| Crystal | Space group | System | Functional | ΔE$_c$ relative to InP (HSE06) [eV] | Valence-band discontinuity ΔE$_v$ seen by holes from InP (HSE06 hybrid functional) [eV] | HSE06 limiting barrier height for carriers from InP [eV] |
|---|---|---|---|---|---|---|
| BiCl$_2$I | C2/m, monoclinic | (001) slab, against: InP | band alignment (HSE06, as a correction to r²SCAN+rVV10) | 0.07 | 1.78 | 0.07 |